- RbCdRhF6 in Imma: r²SCAN+SOC r2SCAN gap with the coupling 1.53 eV
- Ba2RhIn in Amm2: DFT-r2SCAN colour CIELAB (L*) 76, colour CIELAB (a*) 4, colour CIELAB (b*) -2, colour CIELAB (C*) 4
- KMn6(P3O10)(P2O7)2 in P21/m: r²SCAN+U mean Bader basin volume (K) 19.6 Å³, mean Bader basin volume (Mn) 10.4 Å³, mean Bader basin volume (P) 2.8 Å³, mean Bader basin volume (O) 14.6 Å³
- Ca6MgNi in R-3m: DFT-r2SCAN states at the Fermi level 0.64 per eV per atom
- Mg3IrPd2Ga3 in P-62m: DFT-r2SCAN states at Fermi level with spin-orbit coupling 0.32 per eV per atom
- MnFe4Pd15 in P4/mmm: DFT-r2SCAN nearest neighbours (Fe–Pd) 2.69 Å, nearest neighbours (Pd–Pd) 2.72 Å, nearest neighbours (Mn–Pd) 2.73 Å
- Mg2NiAuN in P4/mmm: DFT-r2SCAN elastic constant (C11) 172 GPa, elastic constant (C12) 56.1 GPa, elastic constant (C13) 87.6 GPa, elastic constant (C33) 305 GPa, elastic constant (C44) 57.4 GPa, elastic constant (C66) 56.4 GPa
- perovskite InCrO3: r²SCAN+U shear modulus 98.7 GPa, Young's modulus 257 GPa, Poisson ratio 0.30, density 6.78 g/cm³, hydrostatic bulk modulus 210 GPa, universal anisotropy index 0.11
- Sc3Pd2Pt in P-3m1: DFT-r2SCAN interband ε2 (3 eV) 3.7, interband ε2 (5 eV) 15
- Li3PuS4 in P2/c: DFT-r2SCAN hole mass (along b) 0.99 m_e, hole mass (at 4° from [101]) 1.1 m_e, hole mass (at 3° from [10−1]) 15 m_e
- AgPd2Se4 in Fd-3m: DFT-r2SCAN permittivity at 633 nm (ε1) 0.54, permittivity at 633 nm (ε2) 19
- V5Ge2B in I4/mcm: DFT-r2SCAN quadrupole coupling size (B) 1.13 MHz, highest NQR line (B) 0.565 MHz